At the r2SCAN level, cubic CuHfMnRh [F-43m] (constrained to the HfMnIrRh lattice) shows a wavenumber of the lowest-lying optical phonon at the Brillouin zone centre (negative if imaginary) of 117.7 cm^-1.

At the r2SCAN level, rhombohedral InS2Sc [R3m] (-2.4% isotropic strain within the (0001) plane) shows a mean atomic volume of 21.9 Å3/atom.